RPBE//r²SCAN+rVV10 run on amorphous SiO2 with a free OH coverage of 1.4 per nm², ligand transfer O* + Htfac → O-H* + tfac* (tfac = trifluoroacetylacetonate), which hands tfac to a top Si atom (originally bonded to 4 O), cell area 1.45 nm² (remark: not checked against measurements; one patch of a glass that a learned potential made; other bonds change too; the site is in a strained three-membered ring; the surface is metastable, as it has a lower form) finished: reaction energy from the separated reactants to the product = -0.03 eV
r²SCAN+rVV10 run on bare Mo(110) surface, reaction Mo(MeCp)(CO)2(NO) → O* + C8H7MoNO2* (Mo(MeCp)(CO)2(NO) = dicarbonyl(methylcyclopentadienyl)(nitrosyl)molybdenum) at a full inhibitor layer of acetic acid (bound by AcOH → C2H3O* + O* + ½ H2; 3.9 per nm²), supercell area of 1.54 nm² (remark: not checked against measurements) finished: reaction energy from the separated reactants to the adsorbed products = -4.34 eV
r²SCAN+rVV10 run on bare W(110), reaction HfCp2Cl2 → Hf(C5H5)2Cl* + Cl* (HfCp2Cl2 = dichlorobis(cyclopentadienyl)hafnium) at a full inhibitor layer of (dimethylamino)trimethylsilane (bound by SiMe3(NMe2) → SiC5H14N* + ½ H2; 2.0 per nm²), 1.48 nm² cell (remark: not checked against measurements; a product has no bond to the surface, and might desorb; the inhibitors move aside, over an unknown barrier) finished: reaction energy from the separated reactants to the adsorbed products = -0.13 eV
r²SCAN+rVV10//rev-vdW-DF2 run on reaction HCl* → Cl* + H* on Ni/Si-terminated NiSi(111) precovered with 2.6 Si per nm², A = 1.16 nm² (remark: not checked against measurements) finished: reaction energy at infinite separation of the adsorbed species = -1.53 eV